* Zn₂Rh₄FeZr (P4/mmm, No. 123): r2SCAN meta-GGA DOS at EF 0.17 per eV per atom